Computed values

Compound & Space group & Functional & Remark & Result \\
\hline
Zn$_{2}$Pd$_{8}$Si & Immm & r²SCAN & - & imaginary part of the interband dielectric function at 0.5 eV 66; imaginary part of the interband dielectric function at 0.75 eV 43; imaginary part of the interband dielectric function at 1 eV 35; imaginary part of the interband dielectric function at 1.25 eV 33; imaginary part of the interband dielectric function at 1.5 eV 32; imaginary part of the interband dielectric function at 2 eV 20 \\
AuLaSrTeSe$_{2}$ & Cmcm & r2SCAN+rVV10 & - & mean atoms-in-molecules (AIM) basin volume for Sr 20.3 Å3; mean atoms-in-molecules (AIM) basin volume for La 21.8 Å3; mean atoms-in-molecules (AIM) basin volume for Au 25.0 Å3; mean atoms-in-molecules (AIM) basin volume for Te 38.5 Å3; mean atoms-in-molecules (AIM) basin volume for Se 35.2 Å3 \\
ZrZnCu$_{2}$S$_{4}$ & I-42m & r2SCAN+SOC & - & spin splitting of the valence band 0.00 meV; magnitude of the conduction-band spin splitting 0.00 meV \\
Bi$_{2}$PtRhBa & P2$_{1}$/m & r2SCAN+rVV10 & - & minimum Rh–Bi interatomic distance 2.70 Å; minimum Pt–Bi interatomic distance 2.78 Å; minimum Ba–Rh interatomic distance 3.23 Å \\
Cm$_{3}$NbO$_{7}$ & Cmcm & r2SCAN shifted to the HSE06 gap & - & index of refraction for a-polarized light (589 nm) 2.26; refractive index along the b axis at 589 nm 2.27; RI at 589 nm (along c) 2.20 \\
CaAlSi2 & P-3m1 & r²SCAN & - & volume-specific absorption cross-section σ$_{abs}$/V of a small sphere in H₂O (400–700 nm) 6.5 μm²/μm³; volume-specific absorption cross-section σ$_{abs}$/V of a small sphere in H₂O (700–1350 nm) 3.5 μm²/μm³ \\
Zn$_{2}$Fe$_{3}$V$_{2}$ & Cmmm & r²SCAN & - & 3d orbital population per V atom (occupied states) 4.0; mean energy of the filled vanadium 3d states measured from the Fermi level -2.43 eV; 3d orbital population per Fe atom (occupied states) 6.8; mean energy of the filled iron 3d states measured from the Fermi level -2.78 eV; 3d orbital population per Zn atom (occupied states) 10; mean energy of the filled zinc 3d states measured from the Fermi level -7.44 eV \\
RuScGe & Pnma & r²SCAN & - & imaginary part of the interband dielectric function at 0.5 eV 38; imaginary part of the interband dielectric function at 0.75 eV 24; imaginary part of the interband dielectric function at 1 eV 25; imaginary part of the interband dielectric function at 1.25 eV 25; imaginary part of the interband dielectric function at 1.5 eV 23; imaginary part of the interband dielectric function at 2 eV 19 \\
EuCaNBr & R3m & r²SCAN & - & Eu magnetic moment 6.66 μB; N magnetic moment -0.11 μB \\
Cr$_{3}$MnLi$_{2}$O$_{8}$ & C2/m & r2SCAN+U & - & net magnetization 0.4 Bohr magnetons per atom \\
Co2SmB2 & No. 139 & r²SCAN & - & mean atoms-in-molecules (AIM) basin volume for Sm 16.9 Å3; mean atoms-in-molecules (AIM) basin volume for Co 11.2 Å3; mean atoms-in-molecules (AIM) basin volume for B 10.9 Å3 \\
Y$_{3}$Ge & P4$_{2}$/n & r²SCAN & - & mean atoms-in-molecules (AIM) basin volume for Y 24.5 Å3; mean atoms-in-molecules (AIM) basin volume for Ge 37.3 Å3 \\
P$_{3}$Te$_{2}$O$_{12}$ & R-3 & r²SCAN & - & mean atoms-in-molecules (AIM) basin volume for P 2.9 Å3; mean atoms-in-molecules (AIM) basin volume for Te 12.7 Å3; mean atoms-in-molecules (AIM) basin volume for O 16.2 Å3 \\
Ca3RuGa3Ge2 & P-62m & r²SCAN & - & optical dielectric constant (real part, 633 nm) 7.3; optical dielectric constant (imaginary part, 633 nm) 18 \\
Ca2Ni9Ga & Cmmm & r²SCAN & - & avg. Bader charge (Ca) 1.35 e; avg. Bader charge (Ni) -0.31 e; avg. Bader charge (Ga) 0.08 e \\
SrCo4Ge6 & I-42m & r²SCAN & - & cell volume per atom 15 Å³/atom \\
Pd$_{4}$Ti$_{3}$As$_{4}$ & Pm & r²SCAN & - & 3d orbital population per Ti atom (occupied states) 2.9; mean energy of the filled titanium 3d states measured from the Fermi level -2.22 eV; 4d orbital population per Pd atom (occupied states) 9.2; mean energy of the filled palladium 4d states measured from the Fermi level -3.79 eV; 4s orbital population per As atom (occupied states) 1.6; mean energy of the filled arsenic 4s states measured from the Fermi level -12.07 eV \\
LaNaTe$_{2}$O$_{6}$ & C2/c & r²SCAN & - & zz component of the Na electric-field-gradient tensor in its principal axis system -1.38 ×10²¹ V/m²; Na quadrupolar asymmetry parameter η$_{Q}$ 0.15; magnitude of C$_{Q}$(Na) 3.48 MHz; highest pure quadrupole resonance frequency of sodium 1.75 MHz; zz component of the La electric-field-gradient tensor in its principal axis system -7.43 ×10²¹ V/m²; La quadrupolar asymmetry parameter η$_{Q}$ 0.40 \\
SnMgSrBa & F-43m & r²SCAN & - & volume-specific absorption cross-section σ$_{abs}$/V of a small sphere in H₂O (400–700 nm) 19 μm²/μm³; volume-specific absorption cross-section σ$_{abs}$/V of a small sphere in H₂O (700–1350 nm) 6.9 μm²/μm³ \\
MoSr$_{3}$N$_{4}$ & Pbca & r²SCAN & - & E$_{form}$ -1.1 eV per atom \\
NpTbPo$_{4}$ & Imm2 & r2SCAN+rVV10 & - & cell volume per atom 34 Å³/atom \\
C$_{2}$H$_{10}$Cl$_{2}$N$_{2}$O & P2$_{1}$/c & r²SCAN & - & E$_{g}$ (r2SCAN, no SOC) 6.06 eV \\
Zr$_{4}$Ag$_{2}$K$_{3}$F$_{23}$ & P2$_{1}$/c & r²SCAN & - & effective mass of holes in a direction inclined at 3° to [101] 26 m_e \\
PtSbAs & P2$_{1}$3 & r²SCAN & - & density of states effective mass for electrons 0.41 m_e; effective density of states for electrons at room temperature 6.6e+18 cm⁻³; energy separation between the two lowest conduction bands 0.00 eV; m$_{h}$ 0.20 m_e; density-of-states mass m$_{d}$* for holes 1.2 m_e; valence-band effective DOS at room temperature 3.1e+19 cm⁻³ \\
C15 Ir$_{2}$Eu & - & r²SCAN & - & absolute value of the spin moment μ$_{S}$ at the Eu site (SOC included) 6.63 μB; absolute value of the spin moment μ$_{S}$ at the Ir site (SOC included) 0.32 μB; net spin moment μ$_{S}$ from a spin-orbit calculation 6.22 μB per formula unit \\
Na4ZnFeO6 & C2 & r2SCAN+U & - & distance to the convex hull 52 meV/atom; mass per unit volume 3.97 g cm⁻³ \\
BiCrI6 & C2 & r2SCAN+U+rVV10 & - & saturation magnetization 0.11 T \\
CrSc$_{2}$F$_{8}$ & C2/m & r2SCAN+U & elastically unstable & mass per unit volume 3.49 g cm⁻³ \\
InCu$_{2}$Sr$_{2}$ & C2/c & r²SCAN & - & cell volume per atom 25 Å³/atom \\
LaI$_{2}$Br & Cmcm & r2SCAN+rVV10 & - & CBM effective mass 1.90 m_e \\
RhBa$_{2}$Rb$_{3}$O$_{6}$ & C2/m & r²SCAN & - & saturation magnetization 0.10 T \\
SnCu$_{2}$Y$_{2}$ & Cmmm & r²SCAN & - & zz component of the Y electric-field-gradient tensor in its principal axis system -1.33 ×10²¹ V/m²; Y quadrupolar asymmetry parameter η$_{Q}$ 0.01; zz component of the Cu electric-field-gradient tensor in its principal axis system 5.79 ×10²¹ V/m²; Cu quadrupolar asymmetry parameter η$_{Q}$ 0.62; magnitude of C$_{Q}$(Cu) 30.8 MHz; highest pure quadrupole resonance frequency of copper 16.4 MHz \\